| compound | system | theory | remark | result |
|---|---|---|---|---|
| clean (101̄0) facet of Ru | bis(ethylcyclopentadienyl)ruthenium adsorbed, 0.92 nm² cell | r2SCAN+rVV10 | crowded by its periodic images; its electronic state is in doubt; r2SCAN+rVV10's magnetism here may be an artefact; the adsorbed molecule has a nearly broken bond | shortest distance from the molecule's Ru to the surface's Ru 2.39 Å; shortest distance from the molecule's C to the surface's Ru 2.18 Å; elongation of the molecule's most stretched Ru-C bond on adsorption 82 %; net Bader charge of the adsorbed molecule -0.84 e |
| amorphous HfO₂ surface with an OH density of 6.7 nm⁻² | tetrakis(dimethylamido)hafnium adsorbed on a full inhibitor layer of 1-octanethiol (bound by OctSH + OH* → C8H17S* + H2O; 4.2 per nm²), less one molecule per cell,, 1.19 nm² cell, gas at 10 Pa | transition-state theory on r2SCAN+rVV10 | not checked against measurements; one patch of a glass that a learned potential made; with estimated vibrations | log10 of the equilibrium fractional coverage by the intact molecule, ignoring reactions (250 °C) -9.1 |